Calculated properties

When ZrCp(NMe₂)₃ on the bare (0001) face of Ti (not dissociated, surface concentration 0.84E14 cm-2) is calculated with r2SCAN+rVV10 (remark: partly dissociated, with a bond stretched by over 18%; may include a change of the slab's magnetic state; the slab's magnetism is unchecked; the slab's magnetism is probably much exaggerated; at best metastable, as a reacted form is lower in r2SCAN+rVV10), the adsorption-induced deformation energy of the surface is 1.16 eV, the ΔE_def of the adsorbate is 8.52 eV, the interaction energy between the distorted adsorbate and distorted surface is -13.90 eV and the ΔE_c,nl on adsorption (nonlocal dispersion term) is -1.30 eV.
We ran harmonic transition-state theory on r2SCAN+rVV10//rev-vdW-DF2 on the reaction SiHCl3* → SiCl3* + H* on Ni-terminated δ-Ni2Si(100) (axes b < a < c) precovered with 2.9 PF3 per nm² (1.05 nm² of surface per periodic cell) (remark: the same calculation in rev-vdW-DF2 missed its lab check on clean surfaces' barriers; the layer rearranges into a higher form than its reference, and a lower one may exist) and found that its 300 °C reverse rate constant per site at unit coverages, log10(k/s⁻¹) is 7.6 and its common logarithm of the reaction probability per surface collision from the gas phase at 300 °C, layer blocking not included is 0.0.
When the complex formed by a vacant O site and interstitial H (Va(O)–H(i)) in tetragonal GeO2 (charge +1, atom: Ge with 5 O at 1.79 to 1.86 Å, 2.1 Å from the defect) is calculated with PBEsol ΔSCF on r2SCAN geometries (remark: such values missed their lab check; the H fills the vacancy), the change in germanium 2p binding energy from its perfect-crystal value is 0.50 eV.
We ran r2SCAN+rVV10//rev-vdW-DF2 on the reaction AlCpI2* → AlCpI* + I* on Al/Cu-terminated θ-CuAl2(101) (remark: the same calculation in rev-vdW-DF2 missed its lab check) and found that its forward activation barrier from the adsorbed reactant is 0.00 eV and its energy of the activated complex relative to the reactant in the gas phase is -2.09 eV.
We ran RPBE//r2SCAN+rVV10 on the reaction HF(g) → HF(surface, split or whole) on initially bare rutile SnO2(110), after adsorbing 7.0 HF per nm² (1.29 nm² cell) (remark: not checked against measurements; sensitive to the slab's thickness) and found that its ΔE_r averaged over coverage from 0 to this value is -0.98 eV and its mean ΔE_rxn from 4.7 nm⁻² up to this coverage is -0.31 eV.
We ran DFT (r2SCAN) on a Ga atom (bonded to 4 O; 3.72 Å from the defect) at an O vacancy holding one H (charge +1; as H on metal; the missing O was bonded to 2 In and 1 Ga; nearest metals Ga at 1.7 Å, In at 2.1 Å, In at 2.3 Å, Ga at 3.4 Å and Ga at 3.5 Å) in amorphous ternary oxide containing indium and gallium in a mole ratio of 1 to 2 (remark: such values missed their lab check; a learned potential made the glass) and found that its ⁷¹Ga quadrupolar coupling constant C_Q is 21.7 MHz and its asymmetry parameter of the nuclear quadrupole interaction is 0.69.
When polar orthorhombic (Pca21) ZrO2 with Al on 3.12% of the cation sites and V on 3.12% of the cation sites (stress-free, one quasi-random Zr30AlVO64 cell, single domain, axis 1 the long one and 3 along the polarization as counted from fluorite) is calculated with hybrid DFT (HSE06) (remark: not checked against measurements), the C44 is 76 GPa, the C55 is 57 GPa and the C66 is 96 GPa.
When inward diffusion of P at the Si-terminated C54-TiSi2(111) surface (axes a < b < c, 1.5 P atoms/nm², from its most stable site on the surface to that up to 2.15 Å deep) is calculated with BEEF-vdW on rescaled rev-vdW-DF2 geometries (remark: not checked against measurements; the clean surface is partly reconstructed; the saddle leads to a state with a displaced host atom), the overall energy barrier without zero-point correction is 2.95 eV.
When Hf(NH3)Br adsorbed on Hf/N-terminated HfN(100) is calculated with optB88-vdW//rev-vdW-DF2 (remark: the same calculation in rev-vdW-DF2 missed its lab check), the formation energy referenced to solid Hf and gas-phase HBr, NH3 and H2 is -2.21 eV.
We ran rev-vdW-DF2 on the surface reaction CH3OH_ads → CH3O_ads + H_ads on Ir(111) with 2.9 × 10¹⁴ cm⁻² of preadsorbed CH2CHCH2 (1.03 nm² of surface per periodic cell) (remark: this method missed its lab check on clean surfaces' barriers) and found that its forward activation barrier from the adsorbed reactant is 0.54 eV and its E_TS − E(separately adsorbed products) is 0.64 eV.
We ran LAK on r2SCAN geometries on an O atom (bonded to 1 In and 2 Ga at 1.81 to 2.20 Å) in amorphous In-Ga oxide (In:Ga = 1:5) (defect-free, quenched sample 6) (remark: such values missed their lab check; a learned potential made the glass) and found that its ¹⁷O quadrupole coupling constant (C_Q) is 4.90 MHz.
We ran rev-vdW-DF2 on the reaction Mo((CH3)3CN)2(N(CH3)2)2* → Mo((CH3)3CN)2(CH3NCH2)(N(CH3)2)* + H* on Mo(321) precovered with 7.8 H per nm² (1.67 nm² of surface per periodic cell) and found that its breaking C-H bond distance at the TS is 1.62 Å, its rigid-slab imaginary frequency at the first-order saddle point, given as a positive number is 913 cm-1, its Bader charge on the adsorbate in the transition state (net) is -1.71 e and its ΔE_ZPE‡ for the forward reaction is -0.18 eV.
We ran rev-vdW-DF2 on tmeda adsorbed on Si-terminated NiSi2(111) precovered with 15.6 Ni per nm² (1.15 nm² cell, tmeda: tetramethylethylenediamine) and found that its minimum adsorbate–surface N–Ni distance is 2.08 Å, its maximum C–N bond distance in the adsorbate is 1.50 Å and its C–C bond length in the adsorbate is 1.53 Å.
We ran HSE06 + one-dimensional multiphonon theory on the complex formed by a N substitutional on O and interstitial H (N(O)–H(i)) in bixbyite In2O3 (Ia-3, cubic) (total magnetization (μB): 1 for q = +1, 0 for q = 0, metastable minimum for q = +1) (remark: one charge is never the lowest (negative U); the host also self-traps holes; from an extrapolated curve; such values missed their lab check badly, and real capture can be far faster) and found that its direct NMP hole capture cross section, 300 K, charge state 0 is 4.5e-15 cm², its direct NMP hole capture cross section, 150 K, charge state 0 is 6.9e-15 cm², its direct NMP hole capture cross section, 450 K, charge state 0 is 3.4e-15 cm², its direct multiphonon hole capture coefficient at 300 K for the defect in charge state 0 is 2.4e-08 cm³/s and its thermal activation energy of σ_p near 300 K, hole capture by the defect in charge state 0 is -0.02 eV.
We ran HISS on V_O defect in the interface region of a-La2O3 on a-SiO2 (depth 3.1 Å from interface 1 into amorphous La2O3, site bonded to 4 La, E_F at VBM(a-La2O3), relative to gas-phase O2 molecules) (remark: one site in one model; a charge may be bound only by the small cell; not checked against measurements) and found that its formation energy of the defect with charge q = -1 is 11.06 eV.
We ran r2SCAN+rVV10 on W(NtBu)2(NMe2)2 adsorbed on fluorinated bixbyite Y2O3(111), with 3.1 bridging F per nm² (not dissociated, surface concentration 0.52E14 cm-2) and found that its shortest C-Y bond length between adsorbate and surface is 2.96 Å, its shortest N-Y bond length between adsorbate and surface is 2.56 Å, its shortest W-O bond length between adsorbate and surface is 2.10 Å, its largest change in W–N bond distance upon adsorption is 0.117 Å, its largest change in C–N bond distance upon adsorption is 0.038 Å and its largest change in C–H bond distance upon adsorption is 0.013 Å.
When the gas-phase dissociative ionization e⁻ + TiCl3(dmae) → TiCl3⁺ + dmae + 2 e⁻ (dmae: 2-dimethylaminoethoxo) is calculated with r2SCAN-D4//ωB97X-D3(BJ) (remark: not checked against measurements), the thermochemical threshold E_th(0 K) is 13.00 eV.
When CH2CH2I adsorbed on Rh(111) precovered with 3.0 PF3 per nm² (1.01 nm² cell) is calculated with rev-vdW-DF2 (remark: an adsorbed state may be short-lived), the minimum adsorbate–surface C–Rh distance is 2.12 Å, the minimum adsorbate–surface I–Rh distance is 2.63 Å, the adsorbate C–H bond length is 1.10 Å, the C–C bond length in the adsorbate is 1.48 Å and the adsorbate C–I bond length is 2.28 Å.
We ran r2SCAN+rVV10 on the reaction Al-N + H2 → Al-H + H-N of one molecule with one Al-N bond in Al3O3N with an amorphous structure (at a 1.97 Å scissile bond chosen as representative, where the attacked aluminum has 3 O and 2 N ligands and the leaving nitrogen binds 4 Al, its other bonds at 88°, 98° and 124° to this one) (remark: barely checked against measurements; a learned potential made the glass; other bonds change too; probably about 0.2 eV too low, to judge by coupled cluster on molecules; the search is unsure in glasses with a metal) and found that its reaction barrier measured from the free molecule and the empty glass is 2.65 eV and its barrier height from the molecule's lowest-energy configuration adjacent to the bond is 1.70 eV.
When an O atom (bonded to 1 Ga and 3 Zn; 3.22 Å from the defect) at an O vacancy with one H 2.3 Å away (charge -1; as H on metal; the missing O was bonded to 1 Ga and 3 Zn; the metals nearest to the vacant site are Ga at 1.5 Å, Zn at 1.7 Å, Zn at 1.7 Å, Zn at 2.6 Å and In at 3.4 Å) in a-In–Ga–Zn–O with cation ratio In:Ga:Zn = 1:3:6 is calculated with DFT (r2SCAN) (remark: not checked against measurements; a learned potential made the glass; metals trap two of the electrons, and in HSE06 such forms are almost never as stable as charge +1; without the cell's charged background, about 0.2 eV higher per unit of positive charge; with the core hole its sign may differ), the initial-state ΔBE(O 1s) vs. the O mean in the defect-free film is 0.33 eV and the initial-state ΔBE(O 1s) vs. the same atom without the defect is 0.03 eV.
We ran ωB97M-V/SMD//B3LYP-D4 on SiH2(GeH3)-GeH3 + NH4⁺/F⁻ (aqueous Si–Ge cleavage, SiGe cluster model) (extra explicit H2O: 3, etchant: 1 mol/L, preassociated, mechanism: associative) (remark: this method missed its lab check; ωB97M-V's barriers for Ge and SiGe are far above those from measured etch rates) and found that its ΔG‡(25 °C, largest rise from reactants or any earlier minimum) is 86.1 kJ mol⁻¹ and its log10(k_Eyring/s⁻¹) per bond at 25 °C with 1 mol/L pre-associated etchant is -2.3.
We ran TASK on a Si vacancy with 3 added H atoms near the Si3N4/Si(001) interface (at a depth of 3.8 Å in the Si from interface 1) (remark: one site in one model; shallow levels aren't counted) and found that its q(E_F = E_VBM), Si is 0.00 e and its most stable charge state for a Fermi level at the Si conduction-band edge is -1 e.
We ran ωB97M-V//r2SCAN+rVV10 on the reaction (O)2Zr(NEtMe)2* + H2O → (O)2Zr(NEtMe)(OH)* + HNEtMe (co-reactant's ligand exchange; following O-H* + Zr(NEtMe)4 → O-Zr(NEtMe)3* + HNEtMe and then O-H* + O-Zr(NEtMe)3* → (O)2Zr(NEtMe)2* + HNEtMe; the grafted Zr is bonded to four O of the surface) on hydroxylated (-111) surface of monoclinic ZrO2, bearing 4.5 bridging OH groups per square nanometre (cell cross-section 1.33 nm² parallel to the surface) (remark: not checked against measurements; the reference surface relaxed to a lower form) and found that its reaction energy ΔE, separated reactants → separated products, at the most favorable site found is -0.61 eV.
We ran DFT (r2SCAN) on As-doped β-Ga2O3 (C2/m, 4.17% of Ga sites substituted, 1.6×10²¹ cm⁻³) (periodic array of neutral dopants, site beside 6 O, at the undoped r2SCAN lattice, second-lowest competing form, moved to the site beside 4 O, site symmetry 1) (remark: not checked against measurements) and found that its energy relative to the preferred form with site symmetry m is 0.22 eV, its average bond length around As is 1.930 Å, its shortest nearest-neighbour bond length at the arsenic atom is 1.825 Å, its d_max(As–NN) is 2.158 Å and its shift of As away from its nominal lattice site is 0.28 Å.
When the complex formed by an Al substitutional on Si and a Si-on-Hf antisite (AlSi–SiHf) in zircon-type HfO4Si (charge 0, spin 1/2, about C1 symmetry, nucleus: O with 1 Si at 1.63 Å and 2 Hf at 2.13 to 2.24 Å, 4.92 Å from the atom with the most spin) is calculated with r2SCAN on HSE06 geometries (remark: a lower, rearranged state exists; in a test radical the isotropic part was over 25% off the all-electron value), the ¹⁷O isotropic hyperfine coupling constant is -4.96 MHz and the anisotropic ¹⁷O hyperfine coupling constant b (A∥ = a + 2b) is -3.90 MHz.
When an N atom (bonded to 2 H and C) of intact adsorbed aniline on clean Pd(111) (surface concentration Γ = 0.95 nm⁻²) is calculated with r2SCAN ΔSCF on r2SCAN+rVV10 geometries (remark: its lab check passed, but had no case like this), the N 1s core-level binding energy (CLBE, Fermi-level reference, aligned to one measured peak) is 399.12 eV.
When the reaction SiH3Cl* → SiH3* + Cl* on Si-terminated CoSi2(111) precovered with 2.7 Me-amd per nm² (1.49 nm² cell, Me-amd: N,N'-dimethylacetamidinate) is calculated with harmonic transition-state theory on optB88-vdW//rev-vdW-DF2 (remark: the same calculation in rev-vdW-DF2 missed its lab check on clean surfaces' barriers; the layer has a lower arrangement that the search missed; any barrier to entering the layer is left out; the saddle is mainly another motion than the bond's breaking), the common logarithm of the reaction probability per surface collision from the gas phase at 300 °C, layer blocking not included is -5.5.
We ran hybrid DFT (HSE06) on a C substitutional on O (CO) in β-Ga2O3 (C2/m, monoclinic) (charge -1, spin 1/2, on the O site with 3 Ga at a mean 1.87 Å, about Cs symmetry, nucleus: O with 3 Ga at 1.87 to 1.94 Å, 3.06 Å from the atom with the most spin, mean of 2 alike) and found that its site-projected net spin of p character (PAW sphere) is 0.009 electrons.
We ran LC-ωPBE-D3(BJ)/SMD//B3LYP-D4 on the reaction GeH3-H + HF2⁻ in water with NH4⁺, breaking the Ge-H bond (extra explicit H2O: 3, etchant: 1 mol/L, preassociated, pathway: direct, no adduct) (remark: this method missed its lab check) and found that its complexation free energy at 25 °C (reactant complex minus separated reactants) is 28.5 kJ mol⁻¹, its free energy barrier measured from the isolated reactants at 25 °C for forming Ge–F and breaking Ge–H with H transfer is 130.9 kJ mol⁻¹ and its ΔG_PC relative to isolated reactants (T = 25 °C) is 20.4 kJ mol⁻¹.
We ran B3LYP-D4/C-PCM with no outer waters on aqueous-phase [Fe(C2H4NO2)2(H2O)2] (octahedral, quintet, ligand bound by 2 amine N and 2 carboxyl O; ligand, in any protonation state: glycinate) and found that its shortest Fe–O bond distance to the ligand's carboxyl O is 2.095 Å, its greatest interatomic distance between iron and a carboxyl oxygen bonded to it is 2.127 Å, its minimum Fe–N(amine) bond distance is 2.197 Å, its longest bond from Fe to a ligand amine N is 2.208 Å and its Fe–O(water) bond distance is 2.225 Å.
When the gas-phase dissociation LaCl2(NEtMe) → LaCl(NEtMe) + Cl is calculated with CCSD(T)//ωB97X-D3(BJ) (remark: not checked against measurements), the bond dissociation energy at 0 K is 5.37 eV.
When gaseous GaH2Et (name: ethyldihydridogallium) is calculated with G0W0@ωB97X-D3(BJ)//ωB97X-D3(BJ) (remark: not checked against measurements), the binding energy of occupied level 8 counted down from the HOMO, degenerate levels counted once is 20.2 eV, the binding energy of occupied level 9 counted down from the HOMO, degenerate levels counted once is 24.0 eV and the binding energy of occupied level 10 counted down from the HOMO, degenerate levels counted once is 26.0 eV.